With r2SCAN+rVV10, we obtain for HfZrTi$_{2}$O$_{8}$ (space group I-4) (remark: doubtful: it includes the strain energy of another functional's geometry) a formation energy referenced to the I-42m phases of HfZr$_{3}$O$_{8}$ and HfTi$_{3}$O$_{8}$ of -50.42 meV/atom.